Simulation summary

The (100) face of Al4N3F3 (C2) (16.4 Å film) was studied in DFT-PBE, where its ⟨dNN⟩ equals 1.870 Å, its film thickness (nucleus to nucleus) equals 15.70 Å and its shortest interatomic distance equals 1.800 Å.
Within DFT-PBEsol, the (110) face of ordered Ba0.5Ca0.5Si2 (C2221) (13.0 Å film) is found to have a ⟨dNN⟩ of 2.624 Å, a film thickness (nucleus to nucleus) of 11.42 Å and a shortest interatomic distance of 2.335 Å.
The (11-20) face of MoSiC2 (P63mc) (6.2 Å film) was studied in DFT-PBEsol, where its ⟨dNN⟩ equals 1.870 Å, its film thickness (nucleus to nucleus) equals 4.942 Å and its shortest interatomic distance equals 1.794 Å.
A freestanding sheet of CoFeO4 (P2/m) (1 layer) was studied in PBE+D3(BJ), where its ⟨dNN⟩ equals 1.883 Å, its vertical distance between the top and bottom atoms equals 1.955 Å, its cell length a equals 2.817 Å and its b-axis lattice constant equals 4.867 Å.
Within DFT-PBEsol, the (100) surface of Y2O2Te (I4/mmm) (5.8 Å film) is found to have a ⟨dNN⟩ of 2.354 Å, a film thickness (nucleus to nucleus) of 3.934 Å and a shortest interatomic distance of 2.080 Å.
The (110) surface of B2 MgAg (Pm-3m) (13.9 Å film) was studied in DFT-PBEsol, where its ⟨dNN⟩ equals 2.817 Å, its film thickness (nucleus to nucleus) equals 11.78 Å and its shortest interatomic distance equals 2.777 Å.
Within DFT-PBEsol, the (11-20) face of magnesium germanium nitride (MgGeN2) (P3m1) (9.6 Å film) is found to have a ⟨dNN⟩ of 1.855 Å, a film thickness (nucleus to nucleus) of 8.546 Å and a shortest interatomic distance of 1.728 Å.
The (100) face of LiNaAsPN4 (I-4) (12.4 Å film) was studied in DFT-PBEsol, where its ⟨dNN⟩ equals 1.794 Å, its film thickness (nucleus to nucleus) equals 13.19 Å and its shortest interatomic distance equals 1.552 Å.
Within DFT-PBE, the (100) face of NiCoSi2 (P21) (8.9 Å film) is found to have a ⟨dNN⟩ of 2.272 Å, a film thickness (nucleus to nucleus) of 7.926 Å and a shortest interatomic distance of 2.216 Å.
Within DFT-PBEsol, a freestanding sheet of SnSeO4 is found to have a ⟨dNN⟩ of 1.748 Å, a vertical distance between the top and bottom atoms of 5.430 Å, a cell length a of 5.628 Å, a b-axis lattice constant of 7.875 Å and a mean bond length at the Se site for 4-fold coordination of 1.674 Å.
Within DFT-PBE, the (11-20) face of trigonal lithium niobate (7.8 Å film) is found to have a ⟨dNN⟩ of 1.879 Å, a film thickness (nucleus to nucleus) of 8.164 Å and a shortest interatomic distance of 1.770 Å.
The (010) face of NiPt3Si4 (P21/m) (3.5 Å film) was studied in DFT-r2SCAN, where its ⟨dNN⟩ equals 2.289 Å, its film thickness (nucleus to nucleus) equals 2.713 Å and its shortest interatomic distance equals 2.262 Å.
The (010) face of WTa2CN2 (Amm2) (8.8 Å film) was studied in DFT-PBEsol, where its ⟨dNN⟩ equals 2.138 Å, its film thickness (nucleus to nucleus) equals 7.202 Å and its shortest interatomic distance equals 2.041 Å.
The (100) face of orthorhombic dinickel silicide (5.0 Å film) was studied in DFT-PBE, where its ⟨dNN⟩ equals 2.309 Å, its film thickness (nucleus to nucleus) equals 4.088 Å and its shortest interatomic distance equals 2.260 Å.
The (11-20) face of MoHfCN (P3m1) (9.0 Å film) was studied in DFT-PBE, where its ⟨dNN⟩ equals 2.120 Å, its film thickness (nucleus to nucleus) equals 7.664 Å and its shortest interatomic distance equals 1.991 Å.
Within DFT-r2SCAN, a freestanding sheet of Ga6TeSe5 is found to have a ⟨dNN⟩ of 2.457 Å, a vertical distance between the top and bottom atoms of 5.152 Å, a cell length a of 3.829 Å, a b-axis lattice constant of 22.49 Å, a mean bond length at the Te site for 3-fold coordination of 2.655 Å and a mean bond length at the Se site for 3-fold coordination of 2.477 Å.